DFT results

When cubic lead zirconium oxide (PbZrO3) (Pm-3m) (5 GPa) is calculated with rVV10, the Poisson's ratio (Voigt–Reuss–Hill average) is 0.296, the aggregate compressional wave velocity V_P is 6.041 km/s, the v_t (polycrystal) is 3.249 km/s and the elastic Debye temperature θ_D is 444.4 K.

When Hf4Zr2CS5 (Cm) is calculated with MACE-MPA-0 (machine-learned potential), the Poisson's ratio (Voigt–Reuss–Hill average) is 0.283, the aggregate compressional wave velocity V_P is 4.720 km/s, the v_t (polycrystal) is 2.595 km/s and the elastic Debye temperature θ_D is 334.8 K.

When cubic cesium lead trifluoride (Pm-3m) is calculated with PBE+D3(BJ), the Poisson's ratio (Voigt–Reuss–Hill average) is 0.310, the aggregate compressional wave velocity V_P is 3.392 km/s, the v_t (polycrystal) is 1.781 km/s and the elastic Debye temperature θ_D is 207.1 K.